Simulation summary

compound  space group  theory  elastic tensor component C44 [GPa]  Voigt-Reuss-Hill Poisson ratio ν_VRH  longitudinal wave velocity of the polycrystalline aggregate [km s⁻¹]  shear sound speed (polycrystalline) [km s⁻¹]  Debye temperature from elastic constants [K]
MgBeGe2P4  I-4  PET-OMAD-S (machine-learned potential)  50.70  0.282  6.330  3.485  429.4